r²SCAN predicts that MgAu4Zn5 in C2/m has a formation energy of -0.26 eV per atom.